Li6ZnV3O3H6F23 (No. 143) by G0W0 from r2SCAN => minimum direct G0W0 band gap (r2SCAN starting point) 7.29 eV, energy of the minimum direct gap above Eg in r²SCAN-based G₀W₀ 0.00 eV